DFT results

We ran r²SCAN with a full core hole on an O atom (neighbours Ga at 1.83 Å (which has 4 O), Zn at 1.98 Å (4 O), In at 2.08 Å (5 O)) in a-InGaZnO4 cooled at a rate of 270 × 10¹² K/s (defect-free, quenched sample 8, rearranged to a lower form, 1 eV broadening, energy scale calibrated to ZnO's measured peak) (remark: such values missed their lab check; a learned potential made the glass) and found that its onset energy of the oxygen K-edge NEXAFS spectrum at the 0.25 Mb level is 531.78 eV, its centroid energy of the O K-edge absorption spectrum between 528 and 548 eV is 538.76 eV, its O K-edge NEXAFS peak position (1st of 3) is 534.2 eV, its E_peak (O K-edge XAS, 2nd of 3 peaks) is 539.1 eV and its O K-edge XAS peak energy E_peak (3rd of 3) is 543.9 eV.